Computed values

Task: estimate the DFT (LDA) result for HfSnPt2Te8 (P2/m) (remark: doubtful: it includes the strain energy of another functional's geometry).
Answer: ΔE$_{f}$ -0.34 eV per atom

Task: estimate the RPA@r2SCAN result for ZnTiN$_{2}$ (I4$_{1}$/amd).
Answer: ΔE$_{f}$ -0.81 eV per atom